Simulation summary

Task: estimate the HSE06 on r2SCAN geometries result for a Zn atom (bonded to 4 O; 3.46 Å from the defect) at an O vacancy (charge 0; the missing O was bonded to 1 In and 2 Zn; nearest metals Zn at 1.4 Å, In at 1.7 Å, Zn at 1.8 Å, In at 3.2 Å and Zn at 3.5 Å) in amorphous InGaZnO4 (cooled at 270 K/ps) (remark: such values missed their lab check; a learned potential made the glass; the structure isn't a minimum in HSE06; the sign means little, as η is near 1).
Answer: ⁶⁷Zn quadrupolar coupling constant C_Q -17.5 MHz